Q: What does HSE06 give for WCu3 (P63/mmc, No. 194)?
A: The average DOS within approximately ±0.2 eV of the Fermi level is 0.457 states/eV per atom.

Q: What does r2SCAN+SOC give for LaCuSi (P63/mmc, No. 194) (-3% [11-20] uniaxial strain)?
A: The average DOS within approximately ±0.2 eV of the Fermi level is 0.540 states/eV per atom.

Q: What does BLYP give for Ti6SnSb2 (P-62m, No. 189) (remark: doubtful: the average over energy may be far from the value at the Fermi level itself, and can even change the other way)?
A: The average DOS within approximately ±0.2 eV of the Fermi level is 0.747 states/eV per atom.

Q: What does SOGGA give for Ti3Zn2Ge (P4/mmm, No. 123)?
A: The average DOS within approximately ±0.2 eV of the Fermi level is 0.919 states/eV per atom, the spin polarisation of the electronic states near the Fermi level is -2.55 % and the max. atomic spin moment m_s is 0.100 μB.

Q: What does r2SCAN+SOC give for BaZn3Al4 (P4/mmm, No. 123) (lattice parameters set to CaZn3Al4 values)?
A: The average DOS within approximately ±0.2 eV of the Fermi level is 0.274 states/eV per atom.

Q: What does rVV10 give for 2H-TaS2 (P63/mmc) (+1.5% uniaxial strain along [11-20])?
A: The average DOS within approximately ±0.2 eV of the Fermi level is 0.838 states/eV per atom, the energy difference ΔE with respect to the unstrained lattice is 2.155 meV per atom and the axial stress under uniaxial loading (tensile positive) is 2.318 GPa.

Task: estimate the HSE06 result for Ta2FeCoCu4 (Cmmm, No. 65).
Answer: average DOS within approximately ±0.2 eV of the Fermi level 0.302 states/eV per atom

Q: What does HSE06 give for Pt4GaAl3 (P4/mmm)?
A: The average DOS within approximately ±0.2 eV of the Fermi level is 0.275 states/eV per atom.

Task: estimate the r²SCAN result for RhPtNi2Ge2 (P4mm, No. 99).
Answer: average DOS within approximately ±0.2 eV of the Fermi level 0.417 states/eV per atom, direction-averaged ω_p 3.667 eV, intraband plasma frequency ω_p (E ∥ ab) 3.718 eV, Drude plasma energy ħω_p along the c axis 3.564 eV, ⟨ρλ⟩ (orientational average) 16.30 10⁻¹⁶ Ω m² and bulk resistivity × MFP, basal plane 16.52 10⁻¹⁶ Ω m²

Task: estimate the PBEsol result for TiMoRuPt (Pmmm, No. 47).
Answer: average DOS within approximately ±0.2 eV of the Fermi level 0.977 states/eV per atom, mean magnitude of the group velocity on the Fermi surface 4.593 10⁵ m/s, shear modulus (VRH average) 105.5 GPa, modulus of elasticity (Hill average) 278.9 GPa, direction-averaged ω_p 6.803 eV and ⟨ρλ⟩ (orientational average) 5.923 10⁻¹⁶ Ω m²

Task: estimate the LDA result for AgCuBi (I4mm, No. 107) (lattice parameters set to AgCuIn values).
Answer: average DOS within approximately ±0.2 eV of the Fermi level 0.259 states/eV per atom and mean magnitude of the group velocity on the Fermi surface 11.79 10⁵ m/s

Task: estimate the r²SCAN result for VO (P4/nmm, No. 129) (shear strain of +2.25% between the [100] and [001] directions).
Answer: average DOS within approximately ±0.2 eV of the Fermi level 0.622 states/eV per atom, mean magnitude of the group velocity on the Fermi surface 3.730 10⁵ m/s, energy difference ΔE with respect to the unstrained lattice -2.078 meV per atom and stress in shear -2.256 GPa

Task: estimate the HSE06 result for PdCu4Sb (F-43m, No. 216).
Answer: average DOS within approximately ±0.2 eV of the Fermi level 0.349 states/eV per atom

Q: What does LDA (VWN) give for Ti4VPd3 (P4/mmm, No. 123)?
A: The average DOS within approximately ±0.2 eV of the Fermi level is 1.196 states/eV per atom.

Q: What does r2SCAN+rVV10 give for Co4HfNbSi4 (Cmmm, No. 65) (lattice parameters set to Co4HfZrSi4 values)?
A: The average DOS within approximately ±0.2 eV of the Fermi level is 0.456 states/eV per atom.

Q: What does PBEsol give for SrZnSb (P63/mmc, No. 194)?
A: The average DOS within approximately ±0.2 eV of the Fermi level is 0.533 states/eV per atom, the shear modulus (VRH average) is 27.89 GPa, the modulus of elasticity (Hill average) is 69.16 GPa, the C11 is 92.73 GPa, the C12 is 37.48 GPa and the C13 is 23.58 GPa.

Task: estimate the rVV10 result for Hf3SSe3Te2 (P3m1, No. 156).
Answer: average DOS within approximately ±0.2 eV of the Fermi level 0.234 states/eV per atom, shear modulus (VRH average) 20.31 GPa, modulus of elasticity (Hill average) 50.43 GPa, C11 92.12 GPa, C12 18.04 GPa and C13 12.88 GPa

Q: What does AM05 give for SrPdZn2In (Imm2, No. 44)?
A: The average DOS within approximately ±0.2 eV of the Fermi level is 0.521 states/eV per atom.

Q: What does PBEsol give for W2Nb (Cmcm, No. 63) (under biaxial strain of -2.4% in the (100) plane)?
A: The average DOS within approximately ±0.2 eV of the Fermi level is 0.420 states/eV per atom, the energy difference ΔE with respect to the unstrained lattice is 30.64 meV per atom and the mean biaxial stress (tension positive) is -12.79 GPa.

Task: estimate the vdW-DF result for alpha-Ti (P63/mmc) (+2.4% biaxial strain in the (10-10) plane, other dimensions held).
Answer: average DOS within approximately ±0.2 eV of the Fermi level 1.268 states/eV per atom, mean magnitude of the group velocity on the Fermi surface 2.504 10⁵ m/s, energy difference ΔE with respect to the unstrained lattice 15.27 meV per atom and mean biaxial stress (tension positive) 5.421 GPa

Task: estimate the TPSS result for InBSb2 (P-4m2, No. 115).
Answer: average DOS within approximately ±0.2 eV of the Fermi level 0.123 states/eV per atom

Task: estimate the PBEsol result for RhCu2Ga (P4/mmm) (+1% uniaxial strain along [110]).
Answer: average DOS within approximately ±0.2 eV of the Fermi level 0.234 states/eV per atom, mean magnitude of the group velocity on the Fermi surface 6.529 10⁵ m/s, energy difference ΔE with respect to the unstrained lattice 1.002 meV per atom and axial stress under uniaxial loading (tensile positive) 2.475 GPa

Q: What does r²SCAN give for LaAuZnAl2 (I-4m2)?
A: The average DOS within approximately ±0.2 eV of the Fermi level is 0.372 states/eV per atom, the direction-averaged ω_p is 5.380 eV, the intraband plasma frequency ω_p (E ∥ ab) is 5.216 eV, the Drude plasma energy ħω_p along the c axis is 5.694 eV, the ⟨ρλ⟩ (orientational average) is 14.18 10⁻¹⁶ Ω m² and the bulk resistivity × MFP, basal plane is 15.44 10⁻¹⁶ Ω m².

Task: estimate the HSE06 result for Ta3Nb2Rh (P4/mmm).
Answer: average DOS within approximately ±0.2 eV of the Fermi level 0.703 states/eV per atom